We ran r2SCAN on Bi₂O₃ (bismuth oxide) (I4̄3d) and found that its magnetic moment per atom is 0.00 μB/atom.

We ran r2SCAN on Te₂Se (P2₁2₁2) and found that its magnetic moment per atom is 0.00 μB/atom.